Computed values

formula & symmetry & case & theory & remark & result \\
\hline
polar orthorhombic HfO₂ (space group 29) with a cation-site Ti fraction of 12.5% & - & one Hf₂₈Ti₄O₆₄ quasi-random supercell as a single-domain (111) film, equibiaxial strain of +2%, Voigt axes set with 1 on the long axis and 3 on the polarization vector counted from the fluorite structure & DFT-LDA & not checked against measurements & piezoelectric constant d33,f of a clamped film (along its normal) -1.80 pm/V \\
isolated neutral Cr–Cr atom pair & - & lowest state found, E(AB) − E(A) − E(B) & scalar-relativistic Hartree-Fock & not checked against measurements & interaction energy (0.2 Å apart) 10723.6 eV; interaction energy (0.25 Å apart) 6574.7 eV; interaction energy (0.3 Å apart) 4204.0 eV; interaction energy (0.35 Å apart) 2818.8 eV; interaction energy (0.4 Å apart) 1980.3 eV; interaction energy (0.45 Å apart) 1446.8 eV \\
the gas-phase reaction GaH3 → GaH + H2 & - & - & transition-state theory on ωB97M-V//PBE0-D3(BJ) & not checked against measurements & log10 of the high-pressure rate constant in s⁻¹ (200 °C) -12.6; log10 of the high-pressure rate constant in s⁻¹ (300 °C) -7.9; log10 of the high-pressure rate constant in s⁻¹ (400 °C) -4.6 \\
polar orthorhombic (Pca21) Hf0.5Zr0.5O2 with Si on 6.25% of the cation sites and uncompensated vacancies on 3.12% of the O sites & - & stress-free, one quasi-random Hf15Zr15Si2O62 cell & r2SCAN+rVV10 & not checked against measurements; the polar phase is strongly distorted & lattice constant a 5.259 Å; lattice constant b 5.031 Å; lattice constant c 5.040 Å \\
monoclinic ZrO2 & P21/c & N on O's site next to interstitial H, charge 0, on the O site with 3 Zr at 2.05 to 2.16 Å, atom: Zr with 6 O at 2.09 to 2.23 Å, 1 N at 2.13 Å and 1 H at 2.39 Å, 2.1 Å from the defect & PBEsol ΔSCF on r2SCAN geometries & such values missed their lab check, which had only other elements & core-level Zr 3d binding-energy shift (relative to the perfect crystal) -0.23 eV \\
SiF₃(OS(O)₂(OH)) → SiF₃(OP(O)(OH)₂) step in water (H₃PO₄ consumed, H₂SO₄ produced) & - & 1 M in pure H2O, no dissociation, no explicit solvent waters & PBE0-D3(BJ)/SMD//B3LYP-D4 & checked against only a few measurements & Gibbs energy of reaction at 25 °C -25.8 kJ/mol \\
gas-phase reaction La(iPr)3 → La(iPr)2 + iPr & - & - & ωB97M(2)//PBE0-D3(BJ) & not checked against measurements & bond dissociation enthalpy at 298 K 247.1 kJ/mol \\
interstitial C at the asymmetric 52.2° grain boundary (3 -4 0)/(2 -11 10) (Σ75) in fcc Rh & - & site ranked 2 of 141 from the most stable by a learned potential, 0.92 solute atoms per nm² & LAK + Landauer transport & the same calculation in r2SCAN missed its lab check on pure metals' clean boundaries & specific resistance added to the clean boundary's 0.019 fΩ m²; specific resistance 0.422 fΩ m²; mean electron reflection probability (incident from the (3 -4 0) grain) 49.9 %; mean electron reflection probability (incident from the (2 -11 10) grain) 49.5 %; Landauer conductance per area 1.178 ×10¹⁵ S/m² \\
gas-phase dissociative ionization e⁻ + SiCpF3 → SiCpF2 + F⁺ + 2 e⁻ & - & - & r2SCAN-D4//ωB97X-D3(BJ) & not checked against measurements & thermochemical threshold energy at 0 K 24.33 eV \\
the gas-phase reaction AlH2(Me-amd) → AlH + HMe-amd & - & HMe-amd: N,N'-dimethylacetamidine, Me-amd: N,N'-dimethylacetamidinate & transition-state theory on PBE0-D3(BJ) with Lindemann falloff & the same calculation in ωB97M-V missed its lab check on main-group rates; the saddle lies below the separated products; a bond opens before this saddle, over an unknown barrier & log10 of an upper bound on the rate constant in s⁻¹ (300 °C, in 100 Pa of N2) -10.7 \\
hafnium lead carbide (Hf₂PbC) & P6₃/mmc & r2SCAN lattice parameters and atomic positions & r2SCAN + Boltzmann transport with a constant relaxation time & this method missed its lab check on Hall coefficients for a constant mean free path; so anisotropic that a polycrystal's value can lie far from the mean & ordinary weak-field Hall coefficient at 295 K (negative if electron-like) (field along a) -4.48 ×10⁻¹⁰ m³/C; ordinary weak-field Hall coefficient at 295 K (negative if electron-like) (field along c) -1.18 ×10⁻¹⁰ m³/C; ordinary weak-field Hall coefficient at 295 K (negative if electron-like) (averaged over directions) -3.38 ×10⁻¹⁰ m³/C \\
attack of aqueous HF₂⁻ on the SiGe cluster model Ge(GeH₃)(SiH₃)(OH)-GeH₃ with cleavage of the Ge–Ge bond & - & 3 extra explicit H2O, [etchant] = 1 M, direct route, no adduct & r2SCAN-D4/SMD//B3LYP-D4 & this method missed its lab check; no saddle was found, so a constrained structure stands in for it & Gibbs energy of the first transition state relative to the separated reactants (Ge-F forms and Ge-Ge breaks, 25 °C) 120.9 kJ/mol \\
Ru & Fm-3m & in tension along [111], other stresses relaxed & RPBE & the same calculation in r2SCAN missed its lab check; in r2SCAN an instability sets in before the peak & ideal tensile strength (first peak of the true stress) 46.0 GPa \\
one arsenic atom incorporated on the cobalt sublattice of CoSi₂ at 0.7 Å below the silicon-terminated (111) face & - & off-site relaxation of As & r2SCAN+rVV10 on rescaled rev-vdW-DF2 geometries & the same calculation in rev-vdW-DF2 missed its lab check on pure metals; the thin clean slab is slightly more stable with its upper planes slid & substitution energy (As taken from gaseous AsH3 minus 3/2 H2, Co returned to ferromagnetic solid Co) 0.20 eV; segregation energy (from the like site 3.8 Å deep, negative if this site is favored) -1.25 eV \\
gaseous ZrCl3(NEt2)⁻ & - & doublet, anion of: trichloro(diethylamido)zirconium & ωB97X-D3(BJ) & - & Hirshfeld spin population on the diethylamido ligand 0.07 \\
amorphous In-Ga-Zn oxide (In:Ga:Zn = 2:1:2) & - & O atom (neighbours Ga at 1.78 Å (which has 4 O), Ga at 1.85 Å (4 O), In at 2.16 Å (6 O); 2.92 Å from the defect) at an O vacancy (charge +2; the missing O was bonded to 1 In and 2 Ga; nearest metals Ga at 2.6 Å, In at 2.7 Å, Ga at 2.8 Å, Zn at 3.3 Å and Ga at 3.3 Å) & r2SCAN with a full core hole & such values missed their lab check; a learned potential made the glass & shift of the onset of the O K-edge absorption (relative to the same atom without the defect) -0.45 eV; shift of the centroid of the O K-edge absorption (relative to the same atom without the defect) -0.16 eV \\
HfCl₄ on unterminated Si(111)-(2×2) adatom/rest-atom surface & - & coverage 0.65 per nm², reacted: split into HfCl3 (on Si) and Cl (on Si), 1 Hf-Cl bond opened & ωB97M-V//r2SCAN+rVV10 & the same calculation in r2SCAN+rVV10 missed its lab check; other products may be lower & reactive adsorption energy from the gas (negative if exothermic) -1.85 eV \\
zinc-blende InSb & F-43m & As on In's site & DD-RSH-CAM & - & distance from the As atom to its nearest neighbour, Sb (charge +2) 2.73 Å; displacement of the As atom from the lattice site (charge +2) 0.00 Å \\
amorphous InGaZnO_x (In/Ga/Zn molar ratio 2/2/1) & - & O atom (of a hydroxyl; neighbours Zn at 2.00 Å (which has 4 O), In at 2.18 Å (6 O); H at 0.976 Å; 0.98 Å from the defect) at interstitial H (charge +1; as a hydroxyl; nearest metals Zn at 2.4 Å, Zn at 2.4 Å, In at 2.7 Å, In at 3.4 Å and Ga at 3.5 Å) & LAK with a full core hole on r2SCAN geometries & such values missed their lab check; a learned potential made the glass & shift of the onset of the O K-edge absorption (relative to the same atom without the defect) 1.94 eV; shift of the centroid of the O K-edge absorption (relative to the same atom without the defect) 0.65 eV \\
amorphous In₂O₃ (a-In₂O₃) & - & In atom (bonded to 6 O at 2.03 to 2.26 Å), quenched sample no. 1, free of defects & HSE06 on r2SCAN geometries & such values missed their lab check, which had only other elements; a learned potential made the glass; the sign means little, as η is near 1 & quadrupole coupling C_Q of ¹¹⁵In 193 MHz \\
O-deficient site (V_O) with added N close to the a-Al₂O₃/a-InGa₃Zn₂O₈ interface & - & depth in a-InGa₃Zn₂O₈ = 2.6 Å, relative to interface 1 & r2SCAN meta-GGA & one site in one model; one charge is only metastable; the glass itself may hold the carrier; the same calculation in HSE06 missed its lab check & transition level above valence band of amorphous InGa3Zn2O8 (+1/0) 1.72 eV \\
a-InGaZnO₄ model prepared by cooling at 3 K/ps & - & In atom (bonded to 4 O at 2.01 to 2.14 Å), quenched sample no. 3, free of defects & r2SCAN meta-GGA & such values missed their lab check, which had only other elements; a learned potential made the glass & quadrupole coupling C_Q of ¹¹⁵In 297 MHz; field-gradient asymmetry η 0.46 \\
N on Se's site in free-standing monolayer WSe2 (2H) under 2% biaxial compression & - & - & dielectric-dependent range-separated hybrid r2SCAN & such values missed their lab check & transition level above valence band (+1/0) -0.02 eV; transition level below conduction band (+1/0) 2.69 eV; transition level relative to the vacuum level (+1/0) -5.72 eV; transition level above valence band (0/-1) 1.04 eV; transition level below conduction band (0/-1) 1.63 eV; transition level relative to the vacuum level (0/-1) -4.66 eV \\
dissociative ionization of gaseous WO₃ into WO₂ + O⁺ + 2 e⁻ by electron impact & - & - & PBE0-D3(BJ)//ωB97X-D3(BJ) & not checked against measurements & thermochemical threshold energy at 0 K 19.91 eV \\